First-principles data

[binary-encounter-Bethe (BEB) theory on G0W0 levels//ωB97X-D3(BJ)] gaseous Rh(NMe2)3, name: tris(dimethylamido)rhodium (remark: not checked against measurements): maximum total electron ionization cross section σ_max = 35.2 Å², electron energy at which the ionization cross section peaks = 72 eV